DFT results

zircon-type ZrSiO4, gap: HSE06, wavelength: 589, thickness: 500 | r²SCAN with independent particles and HSE06's gap, where absorption reaches 1 per μm (remark: by direct transitions alone, 0.32 eV above the indirect gap) | photon energy at which the absorption coefficient reaches 1 μm⁻¹ 6.81 eV
LuVO3 perovskite | r²SCAN+U with independent particles and r²SCAN+U's gap, where absorption reaches 1 per μm | photon energy at which the absorption coefficient reaches 1 μm⁻¹ 1.11 eV
K2NaTlO3 [P2_1/c, #14], gap: HSE06, wavelength: 250, thickness: 500 | r²SCAN with independent particles and HSE06's gap, where absorption reaches 1 per μm | photon energy at which the absorption coefficient reaches 1 μm⁻¹ 2.70 eV
spinel cadmium iron oxide | r²SCAN+U with independent particles and r²SCAN+U's gap, where absorption reaches 1 per μm (remark: by direct transitions alone, 0.08 eV above the indirect gap) | photon energy at which the absorption coefficient reaches 1 μm⁻¹ 2.48 eV
tricalcium borate [R-3c, #167], gap: HSE06, wavelength: 589, thickness: 500 | r²SCAN with independent particles and HSE06's gap, where absorption reaches 1 per μm (remark: 0.75 eV above the gap) | photon energy at which the absorption coefficient reaches 1 μm⁻¹ 7.57 eV
Mg8V5O16 [P-1, #2], gap: own, wavelength: 589, thickness: 50 | r²SCAN+U with independent particles and r²SCAN+U's gap, where absorption reaches 1 per μm | photon energy at which the absorption coefficient reaches 1 μm⁻¹ 1.27 eV
BaAg2GeS4 [I-42m] | r²SCAN with independent particles and HSE06's gap, where absorption reaches 1 per μm (remark: by direct transitions alone, 1.20 eV above the indirect gap) | photon energy at which the absorption coefficient reaches 1 μm⁻¹ 2.91 eV
Sb4Te3S3 [Pmc21] | r²SCAN with independent particles and HSE06's gap, where absorption reaches 1 per μm (remark: by direct transitions alone, 0.29 eV above the indirect gap) | photon energy at which the absorption coefficient reaches 1 μm⁻¹ 1.51 eV
cubic Rb2KGaF6 | r²SCAN with independent particles and HSE06's gap, where absorption reaches 1 per μm (remark: 0.39 eV above the gap) | photon energy at which the absorption coefficient reaches 1 μm⁻¹ 8.85 eV
Cu2AlBSe4 [I-4], gap: HSE06, wavelength: 800, thickness: 500 | r²SCAN with independent particles and HSE06's gap, where absorption reaches 1 per μm | photon energy at which the absorption coefficient reaches 1 μm⁻¹ 2.83 eV
HgP [R-3m, #166], gap: own, wavelength: 589, thickness: 500 | r²SCAN with independent particles and r²SCANh's gap, where absorption reaches 1 per μm (remark: by direct transitions alone, 0.52 eV above the indirect gap) | photon energy at which the absorption coefficient reaches 1 μm⁻¹ 1.17 eV
Ga3O3N [R-3m, #166] | r²SCAN+rVV10 with independent particles and HSE06's gap, where absorption reaches 1 per μm (remark: 0.76 eV above the gap) | photon energy at which the absorption coefficient reaches 1 μm⁻¹ 4.23 eV
sodium indate [R-3m, #166] | r²SCAN with independent particles and HSE06's gap, where absorption reaches 1 per μm (remark: by direct transitions alone, 0.49 eV above the indirect gap) | photon energy at which the absorption coefficient reaches 1 μm⁻¹ 4.30 eV
double perovskite lanthanum magnesium titanate | r²SCAN with independent particles and HSE06's gap, where absorption reaches 1 per μm | photon energy at which the absorption coefficient reaches 1 μm⁻¹ 5.15 eV
Ba2SrSb2 [P2_1/c, #14] | an independent-particle absorption spectrum (r²SCAN+rVV10, shifted to G0W0's gap) (remark: by direct transitions alone, 0.08 eV above the indirect gap) | photon energy at which the absorption coefficient reaches 1 μm⁻¹ 2.18 eV
Mg2CdTe3 [Cc], gap: HSE06, wavelength: 589, thickness: 30 | r²SCAN with independent particles and HSE06's gap, where absorption reaches 1 per μm | photon energy at which the absorption coefficient reaches 1 μm⁻¹ 2.74 eV
Bi2O2(TeO3) [Aem2], gap: HSE06, wavelength: 589, thickness: 500 | r²SCAN with independent particles and HSE06's gap, where absorption reaches 1 per μm | photon energy at which the absorption coefficient reaches 1 μm⁻¹ 3.68 eV
tetragonal strontium magnesium tungstate, gap: own, wavelength: 532, thickness: 500 | r²SCAN with independent particles and HSE06's gap, where absorption reaches 1 per μm | photon energy at which the absorption coefficient reaches 1 μm⁻¹ 4.80 eV
Bi7O5F11 [C2, #5] | r²SCAN with independent particles and HSE06's gap, where absorption reaches 1 per μm | photon energy at which the absorption coefficient reaches 1 μm⁻¹ 5.42 eV
CdZn2Se3 [Cc, #9] | an independent-particle absorption spectrum (r²SCAN, shifted to HSE06's gap) | photon energy at which the absorption coefficient reaches 1 μm⁻¹ 2.10 eV | long-wavelength birefringence in the independent-particle approximation 0.012 | polarization-dependent absorption edge shift 0.02 eV | static refractive index in the independent-particle approximation 2.47 | electronic contribution to the relative permittivity at the independent-particle level 6.12 | maximum theoretical power conversion efficiency (PCE) of a solar absorber layer 50 nm thick 7.6 %
Sr4Ni3O9 [P321, #150] | r²SCAN+U with independent particles and r²SCAN+U's gap, where absorption reaches 1 per μm (remark: by direct transitions alone, 0.15 eV above the indirect gap) | photon energy at which the absorption coefficient reaches 1 μm⁻¹ 1.78 eV
CaGeO3 wollastonite [P-1], gap: HSE06, wavelength: 589, thickness: 500 | r²SCAN with independent particles and HSE06's gap, where absorption reaches 1 per μm (remark: by direct transitions alone, 0.23 eV above the indirect gap) | photon energy at which the absorption coefficient reaches 1 μm⁻¹ 5.72 eV
BaV3O8 [P21/m], gap: HSE06, wavelength: 365, thickness: 500 | r²SCAN+U with independent particles and HSE06's gap, where absorption reaches 1 per μm (remark: by direct transitions alone, 0.02 eV above the indirect gap) | photon energy at which the absorption coefficient reaches 1 μm⁻¹ 3.08 eV
Li2BaTe2 [P-3m1] | r²SCAN+rVV10 with independent particles and HSE06's gap, where absorption reaches 1 per μm (remark: by direct transitions alone, 0.48 eV above the indirect gap) | photon energy at which the absorption coefficient reaches 1 μm⁻¹ 3.33 eV